Computed values

HSE06 predicts that Al3InAsSb3 (space group R3m) (remark: without LO-TO splitting) has a highest optical phonon frequency at Γ of 339 cm⁻¹.

PET-OMat-S (machine-learned potential) gives Rh4TiHf3P4 (space group P-43m) (remark: without LO-TO splitting) a highest optical phonon frequency at Γ of 315 cm⁻¹.

PBEsol gives Cu2Lu2Sr2Se3S3 (space group Cm) (under uniaxial strain of +3% in the [010] direction, other dimensions fixed) (remark: without LO-TO splitting) a highest optical phonon frequency at Γ of 284 cm⁻¹.

PBEsol gives AuMgF4 (space group P21/c) (remark: without LO-TO splitting) a highest optical phonon frequency at Γ of 483 cm⁻¹.

PBEsol predicts that BiIn2Au2Sb (space group P-4m2) (remark: without LO-TO splitting) has a highest optical phonon frequency at Γ of 133 cm⁻¹.

PBEsol gives half-Heusler SnPtZr (uniaxial strain ε = -1.5% along [001]) (remark: without LO-TO splitting) a highest optical phonon frequency at Γ of 201 cm⁻¹.

PET-OMat-S (machine-learned potential) predicts that AgIr2Y2 (space group Immm) (remark: without LO-TO splitting) has a highest optical phonon frequency at Γ of 190 cm⁻¹.

r2SCAN+D3(BJ) gives carbon diselenide (CSe2) (space group R-3c) (remark: without LO-TO splitting) a highest optical phonon frequency at Γ of 1338 cm⁻¹.

PET-MAD-S 1.6 (machine-learned potential) gives CdNaAs (space group F-43m) (remark: without LO-TO splitting) a highest optical phonon frequency at Γ of 205 cm⁻¹.

HSE06 gives TiNbMoZn (space group P4mm) (-3% uniaxial strain along [001], other dimensions held) (remark: without LO-TO splitting) a highest optical phonon frequency at Γ of 303 cm⁻¹.

PET-OMat-S (machine-learned potential) gives Cd6SeTe5 (space group P-4m2) (remark: without LO-TO splitting) a highest optical phonon frequency at Γ of 162 cm⁻¹.

PBEsol gives Pt5TiP (space group P4/mmm) (strained +2.25% in shear between [110] and [001]) (remark: without LO-TO splitting) a highest optical phonon frequency at Γ of 360 cm⁻¹.